Calculated properties

MgO [Fm-3m] | B3LYP | calculated smallest direct gap: 6.663 eV [experiment: band gap 8.0 eV (probably optical gap)]
YNi₄B [P6/mmm] | GGA-PBEsol | density of states within about 0.4 eV of the Fermi level: 0.588 states/eV per atom
GeF₂ [P4₂/mnm] | LDA (remark: doubtful: it includes the strain energy of another functional's geometry) | energy relative to the Pnma structure: 122.7 meV/atom
Sb2S3 [R-3m], -1.5% biaxial strain in the (0001) plane, other dimensions held | PBE+D3(BJ) | calculated smallest direct gap: 0.178 eV [experiment: unstrained Sb2S3 (Pnma): smallest direct gap 1.72 eV (single crystal, direct, optical absorption)]
Heusler Ni2MnSn [Fm-3m] | GGA-PBEsol | density of states within about 0.2 eV of the Fermi level: 0.662 states/eV per atom | mean Fermi velocity: 4.382 10⁵ m/s | spin polarisation near the Fermi level: -27.64 % | largest spin moment on one atom: 3.360 μB
Rb₂N₂O₃Se₂S [Pm], under biaxial strain of +0.8% in the (001) plane | GGA-PBEsol (remark: doubtful) | hole mass (harmonic mean over directions): 3.042 m_e
Zr2Nb6C3N5 [P3m1], +3% biaxial strain in the (0001) plane | PET-MAD-S 1.6 (machine-learned potential) | volume: 12.2 Å³ per atom
LaIr₃Si₂ [P6/mmm] | r²SCAN (remark: without LO-TO splitting) | highest zone-center phonon frequency: 426 cm⁻¹
LiPdIn₂ [Fm3̄m] | WC | calculated band gap: 0.00 eV
GeS [Cmcm] | r²SCAN+rVV10 | calculated band gap: 0.53 eV [experiment: GeS (Pnma): band gap 1.8 eV (300 K)]
CdGe₂SnO₅ [P3m1] | LDA (remark: doubtful: it relaxed to a cell whose proportions differ from the given one's by over 8%) | density of states within about 0.2 eV of the Fermi level: 0.084 states/eV per atom
NbCl₅ [Cmcm] | r²SCAN+D3(BJ)-ATM | formation energy: -1.08 eV per atom [experiment: NbCl5 (monoclinic, C2/m): formation enthalpy -797.5 kJ/mol (298 K)]